Q: What does PBEsol give for monoclinic KTlS5 (#8)?
A: The polycrystalline shear wave velocity is 1.412 km/s and the Debye temperature from elastic wave velocities is 157.6 K.

Q: What does r2SCAN give for tetragonal Na2CdGeSe4 (#121)?
A: The average electron effective mass is 0.41 m0.